DFT results

Mo3Al (Pm-3n, no. 223), vacancy-mediated migration of Nb, substitutional on the Mo site, paired with V_Mo by optB86b-vdW on r²SCAN geometries (remark: not checked against measurements) → vacancy–solute binding energy, positive for attraction 0.15 eV
IrSi (Pnma, no. 62), vacancy-mediated migration of Li, at a Si lattice site with a paired Si vacancy, cell axes ordered b < a < c by optB86b-vdW on r²SCAN geometries (remark: not checked against measurements) → vacancy–solute binding energy, positive for attraction 0.17 eV
RhAl (Pm-3m, no. 221), vacancy-mediated migration of Ir, Ir substituting for Al together with an Al vacancy as the initial state, whose lowest-energy solute-vacancy complex places Ir on an Rh site by optB86b-vdW on r²SCAN geometries (remark: not checked against measurements; the host rearranges differently round the pair and the lone vacancy) → vacancy–solute binding energy, positive for attraction 0.27 eV
V2AlC (P63/mmc), Be migration by the vacancy mechanism, on Al's site, paired with a vacancy of Al by RPBE on r²SCAN geometries (remark: not checked against measurements) → vacancy–solute binding energy, positive for attraction -0.07 eV